First-principles data

PtNiGeSi (space group Pmn21) (+1.5% shear, axes [100] and [010]) was studied in r2SCAN (remark: doubtful: it includes the strain energy of another functional's geometry), where its strain energy per atom equals 0.839 meV per atom.

Within MEAM (force field), MgAl2 (space group Fd-3m) ((001)-plane biaxial strain: +0.75%) is found to have a strain energy per atom of 0.544 meV per atom and a half-trace of the in-plane stress tensor (compression negative) of 0.607 GPa.

Within PBE, chlorargyrite (AgCl) (uniaxial [001] strain of +1.6%, laterally clamped) is found to have a strain energy per atom of 0.691 meV per atom and a uniaxial normal stress (compression negative) of 0.750 GPa.

Within PET-MAD-S 1.6+D3(BJ) (machine-learned potential), Ga3Al2As2Sb3 (space group Imm2) (+3.6% shear, axes [001] and [010]) is found to have a strain energy per atom of 4.687 meV per atom and a shear stress σs of 1.599 GPa.

HfZr2Nb2N5 (space group Cm) (-3% uniaxial strain along [010]) was studied in PBEsol (remark: doubtful), where its strain energy per atom equals 13.11 meV per atom.

B-type Sc2O3 (space group C2/m) (+3% uniaxial strain along [001]) was studied in PBEsol, where its strain energy per atom equals 8.623 meV per atom and its uniaxial normal stress (compression negative) equals 8.466 GPa.

GaAl7As8 (space group P-4m2) (+2% biaxial strain in the (001) plane) was studied in GFN1-xTB (tight binding), where its strain energy per atom equals 3.949 meV per atom and its half-trace of the in-plane stress tensor (compression negative) equals 1.401 GPa.

ordered AgBr0.5I0.5 (space group C2/m) (+2.4% shear, axes [010] and [100]) was studied in PBE, where its strain energy per atom equals 0.461 meV per atom and its shear stress σs equals 0.221 GPa.

Within optB86b-vdW, In2GaPSb2 (space group I-4m2) (+2% uniaxial strain along [001]) is found to have a strain energy per atom of 1.744 meV per atom and a uniaxial normal stress (compression negative) of 0.963 GPa.

Within GFN1-xTB (tight binding), ordered AlP0.5As0.5 (space group R3m) (under biaxial strain of +1% in the (0001) plane, other dimensions fixed) is found to have a strain energy per atom of 2.185 meV per atom and a half-trace of the in-plane stress tensor (compression negative) of 1.585 GPa.

Mn2Fe2CoNi3 (space group P4mm) ((001)-plane biaxial strain: +3%) was studied in PET-OMat-S (machine-learned potential), where its strain energy per atom equals 5.507 meV per atom and its half-trace of the in-plane stress tensor (compression negative) equals 1.085 GPa.

InNbO2S2 (space group P21) (-0.8% biaxial strain in the (001) plane) was studied in PBEsol, where its strain energy per atom equals 1.209 meV per atom and its half-trace of the in-plane stress tensor (compression negative) equals -1.321 GPa.

Within PET-MAD-S 1.6 (machine-learned potential), Sc2Zn2CP2 (space group P-6m2) (under biaxial strain of -3.6% in the (0001) plane, other dimensions fixed) is found to have a strain energy per atom of 35.16 meV per atom and a half-trace of the in-plane stress tensor (compression negative) of -10.06 GPa.

Within PET-MAD-S 1.6 (machine-learned potential), Hf4Zr3C3N4 (space group I4mm) (+1% [100] uniaxial strain) is found to have a strain energy per atom of 1.202 meV per atom and a uniaxial normal stress (compression negative) of 3.216 GPa.

Within r2SCAN, GeSn5N8 (space group F-43m) (+1.5% uniaxial strain along [001]) is found to have a strain energy per atom of 1.842 meV per atom and a uniaxial normal stress (compression negative) of 3.285 GPa.

Within PET-OMat-S (machine-learned potential), Cu2ZnSnS4 (space group I-42m) ((110)-plane biaxial strain: +0.75%) is found to have a strain energy per atom of 0.915 meV per atom and a half-trace of the in-plane stress tensor (compression negative) of 0.943 GPa.